First-principles data

Calculations on gallium replacing indium (Ga_In) in Al₃As₄In (P4̄3m) (an ordered alloy) with DD-RSH-CAM yield an only thermodynamically stable charge state of 0.00 e. With r²SCAN with HSE06 band edges, we obtain for Sr on Zn's site in Zn4SeS3 (P-43m) (an ordered alloy) an only thermodynamically stable charge state of 0.00 e. With HSE06, we obtain for calcium replacing cadmium (Ca_Cd) in hexagonal CdSe an only thermodynamically stable charge state of 0.00 e.